Calculated properties

| Crystal | Case | Functional | Shortest Mn-N bond length (center to ligand) [Å] | Longest Mn-N bond length, centre to ligand [Å] | IAO atomic charge at the Mn center [e] | Q_Bader of the central Mn [e] |
|---|---|---|---|---|---|---|
| gaseous Mn(iPr-amd)2 | iPr-amd: N,N'-diisopropylacetamidinato | PBE0-D3(BJ) | 2.100 | 2.104 | 1.28 | 1.40 |